First-principles data

| compound | space group | system | theory | result |
|---|---|---|---|---|
| W | - | (111) film, about 7 Å thick, with Au for the outermost W | optB86b-vdW | density of states within about 0.2 eV of the Fermi level 0.916 states/eV per atom |
| hexagonal Nb2W3C2N3 | No. 187 | P on the C site, 1 in 8 | PBE | density of states within about 0.4 eV of the Fermi level 0.289 states/eV per atom |
| MgZnF4 | Cmmm | neutral Mg vacancy, under -2% of biaxial strain in the (001) plane ({001} on the underlying tetragonal axes), 24-atom cell | PBE+D3 | largest spin moment on one atom 0.288 μB |
| orthorhombic zinc silicon nitride | - | - | PET-MAD-S 1.6 (machine-learned potential) | energy of formation -1.00 eV/atom |